Crystal	Symmetry	Case	Theory	Remark	Result
NaCl-type LaBi	-	constrained to the LaSb lattice	PBE	-	density of states within about 0.2 eV of the Fermi level 0.149 states/eV per atom; shear modulus (Hill average) 28.78 GPa; Young's modulus (Hill average) 74.22 GPa; elastic constant C11 145.3 GPa; elastic constant C12 15.49 GPa; elastic constant C44 15.50 GPa
WHfSe2Te2	No. 187	-1% uniaxial strain parallel to [11-20]	PBEsol	-	density of states within about 0.2 eV of the Fermi level 0.360 states/eV per atom
MnFe3	No. 221	ε_biax = +1.5% in the (001) plane, all other strains zero	PBEsol	doubtful	density of states within about 0.2 eV of the Fermi level 1.658 states/eV per atom; mean Fermi velocity 2.729 10⁵ m/s; energy relative to the unstrained cell 9.353 meV/atom; mean in-plane stress, positive in tension 9.662 GPa
Ta2CoCu	No. 123	-	PBE	-	density of states within about 0.2 eV of the Fermi level 0.914 states/eV per atom; mean Fermi velocity 4.149 10⁵ m/s
Bi2Mn2O3Se2	No. 139	-	r2SCAN+rVV10	not the ground state	density of states within about 0.2 eV of the Fermi level 0.088 states/eV per atom; spin polarisation near the Fermi level 30.99 %; largest spin moment on one atom 4.362 μB
Rb2PbCuBr6	No. 225	-	r2SCAN	doubtful	density of states within about 0.2 eV of the Fermi level 0.205 states/eV per atom
NiCu2	No. 71	-	PBEsol	-	density of states within about 0.2 eV of the Fermi level 0.586 states/eV per atom; mean Fermi velocity 4.524 10⁵ m/s
Ga3AlAsSb3	No. 156	ε_biax = +2% in the (10-10) plane, all other strains zero	PBE	-	density of states within about 0.2 eV of the Fermi level 0.041 states/eV per atom; energy relative to the unstrained cell 7.812 meV/atom; mean in-plane stress, positive in tension 2.185 GPa